First-principles data

HfTi2N3 (space group I4/mmm, No. 139) was studied in optB88-vdW, where its heat of formation equals -1.95 eV atom⁻¹.
AlB2N2P (space group P3m1) was studied in r2SCAN+SOC (remark: doubtful: the gap is so narrow that the bands may be inverted), where its harmonic average of the effective mass of holes over crystal directions equals 0.396 m_0.